Simulation summary

With r²SCAN, we obtain for a rock-salt strontium monotelluride(100) slab (Fm-3m) a surface energy of 0.33 J/m2.
With r²SCAN, we obtain for the (0001) surface of Zn4Ta2O9 (P-3c1) a semilocal electron affinity of 2.58 eV and a semilocal ionisation energy of 6.18 eV.
Calculations on hexagonal InAlS3 (P61) with r2SCAN+rVV10 yield an electrons' distance to the next band at their edge of 0.37 eV, a holes' least distance to the next band, among the states near their edge of 0.00 eV, a hole mass in the lightest direction of 1.32 mₑ, a hole mass in the heaviest direction of 6.52 mₑ, a distance from the holes' edge to the other spin's of 0.00 eV and a holes' distance to the next band at their edge of 0.05 eV.
With r2SCAN+rVV10, we obtain for triclinic Pd8TcSe15 (P1) a bulk modulus of 47 GPa.